[HSE06] model structure 2 for the SiO₂-on-Si(110) system, Si atom (bonded to 4 O at 1.60 to 1.62 Å; 4.6 Å into the amorphous SiO2 from the interface) in a stack (remark: one small model of the interface): intrinsic-atomic-orbital (IAO) charge of Si (ground state) = 1.85 e